compound & case & method & remark & solute segregation energy, referenced to a substitutional site in bulk CuAl2 (negative values favour segregation) [eV] \\
\hline
S on the Cu sublattice at the metastable structure of the Σ5 (310)[001] symmetric tilt boundary in θ-CuAl2 & most compressed Cu substitutional site, solute coverage 1/0.91 nm⁻² & r2SCAN meta-GGA & not checked against measurements; the solute relaxes over 1 Å off that site & -0.39 \\